Calculated properties

Q: What does DFT (PBEsol) give for cubic W2Pt (space group Fm-3m)?
A: The lowest optical phonon frequency at Γ (imaginary shown as negative) is 133.8 cm^-1.

Q: What does DFT (PBEsol) give for trigonal SiGe (space group P3m1) (at 1 GPa)?
A: The lowest optical phonon frequency at Γ (imaginary shown as negative) is 53.02 cm^-1.

Q: What does DFT (PBE) give for delta-titanium nitride (+1.2% biaxial strain in the (001) plane)?
A: The lowest optical phonon frequency at Γ (imaginary shown as negative) is 469.6 cm^-1.

Task: estimate the DFT-LDA result for rhombohedral Ge2SSe (space group R-3m).
Answer: lowest optical phonon frequency at Γ (imaginary shown as negative) -99.96 cm^-1

Task: estimate the PET-OMat-S (machine-learned potential) result for rock-salt lithium bromide (space group Fm-3m) (+5.4% shear strain between [001] and [110]).
Answer: lowest optical phonon frequency at Γ (imaginary shown as negative) 136.8 cm^-1

Q: What does PET-OMat-S (machine-learned potential) give for ThV2H2 (space group P6/mmm)?
A: The lowest optical phonon frequency at Γ (imaginary shown as negative) is 170.9 cm^-1.

Task: estimate the PET-MAD-S 1.6+D3(BJ) (machine-learned potential) result for Al3AsSb2 (space group P3m1) (+1.5% shear strain between [0001] and [1-100]).
Answer: lowest optical phonon frequency at Γ (imaginary shown as negative) 46.86 cm^-1

Q: What does MACE-MPA-0 (machine-learned potential) give for cubic Ni2PdSn (space group F-43m)?
A: The lowest optical phonon frequency at Γ (imaginary shown as negative) is 123.8 cm^-1.

Q: What does PET-OMat-S (machine-learned potential) give for MoWO5 (space group Amm2)?
A: The lowest optical phonon frequency at Γ (imaginary shown as negative) is 79.67 cm^-1.

Q: What does DFT-LDA give for tetragonal PbGeO2 (space group P4/nmm)?
A: The lowest optical phonon frequency at Γ (imaginary shown as negative) is -79.31 cm^-1.

Q: What does MACE-MPA-0 (machine-learned potential) give for W8CoNiSi2 (space group P422)?
A: The lowest optical phonon frequency at Γ (imaginary shown as negative) is 58.52 cm^-1.

Task: estimate the DFT-LDA result for an atomically thin sheet of MoSeTe.
Answer: lowest optical phonon frequency at Γ (imaginary shown as negative) 139.5 cm^-1